crystal, symmetry, theory, ΔHf [eV per atom]
Mg4W2O9, C2/c, r2SCAN+U, -2.6